Simulation summary

Calculations on the reaction of SnClF3 with HF to form SnF4 and HCl in the gas phase with transition-state theory with Eckart tunneling on PW6B95-D3(BJ)//ωB97X-D3(BJ) (remark: the same calculation in ωB97M-V missed its lab check on rates) yield a decadic logarithm of the reaction rate constant in cm³ per molecule per second at 100 °C in the high-pressure limit of -20.6, a decadic logarithm of the reaction rate constant in cm³ per molecule per second at 200 °C in the high-pressure limit of -19.1, a decadic logarithm of the reaction rate constant in cm³ per molecule per second at 300 °C in the high-pressure limit of -18.0 and a decadic logarithm of the reaction rate constant in cm³ per molecule per second at 400 °C in the high-pressure limit of -17.2.
Calculations on a C atom (in C4MoO4; bonded to O and Mo) of reacted Mo(CO)6 (split into C4MoO4 (on Ti), C (on Ti), O (on Ti) and CO (on Ti)) on clean Ti(0001) surface (coverage 0.84 per nm²) with r²SCAN on r²SCAN+rVV10 geometries (remark: other products may be lower) yield a ground-state partial charge on C from Bader analysis of 0.85 e, a Bader charge of C with the core hole (hole charge included) of 0.20 e and a screening electrons gained by the adsorbate with the core hole (Bader count, which overstates charge transfer) of 0.94.